When SrLaAgS3 (C2/m) is calculated with PBEsol, the G_H is 26.85 GPa, the Young's modulus (Voigt–Reuss–Hill average) is 69.57 GPa, the highest phonon frequency at q = 0 for the cell used in the calculation is 296.9 cm-1, the Poisson's ratio (Hill) is 0.296, the longitudinal wave velocity of the polycrystalline aggregate is 4.325 km/s and the shear sound speed (polycrystalline) is 2.330 km/s.
When ScNi2Si (P6_3/mmc) is calculated with PBEsol+DMFT, the largest long-lived d-shell local moment in the paramagnetic state is 0.043 Bohr magnetons, the largest instantaneous d-shell moment m_inst is 0.989 Bohr magnetons and the quasiparticle mass renormalisation is 1.103.